phosphorus interfacial diffusion at the coincidence-lattice interface of Rh(111) against Al-terminated Al2O3(0001) in its α phase, matched at 3:1 surface cells, rotated by 30°, Al2O3 strained by -2.2% and -2.2%
functional: r2SCAN meta-GGA
remark: this method missed its lab check; an idealized interface; the cell's two interfaces act on each other across the thin layer
migration barrier of the pair of substitutional P and a vacancy on Rh sites (along [-101]): 0.81 eV
migration barrier of the pair of substitutional P and a vacancy on Rh sites (along [1-21]): 0.81 eV
migration barrier of the P interstitial or interstitialcy (along [-101]): 0.95 eV
migration barrier of the P interstitial or interstitialcy (along [1-21]): 0.95 eV